Formula, Symmetry, Functional, Magnetic moment per atom [μB/atom]
ScMnCaO4, C2, r²SCAN+U+rVV10, 0.00
mercuric fluoride, P6_3/mmc, r2SCAN, 0.00
Be4BN, P4/mmm, r2SCAN, 0.00
Ac4Mn, P-3m1, r2SCAN, 0.67
Fe2CuAgTe4, I222, r2SCAN, 0.00
Ag3Ni2F7, Cm, r²SCAN+U, 0.00
boron phosphate, C222_1, HSE06, 0.00
FeCuPb2Sr2O6, Pnc2, r²SCAN+U, 0.00
NiCuS4, P2/m, PBE, 0.00
BaAu2Se2, I41/amd, r²SCAN+rVV10, 0.00
GdBrCl, R3m, HSE06+D3, 2.67
OsZrAs, P-62m, r2SCAN, 0.00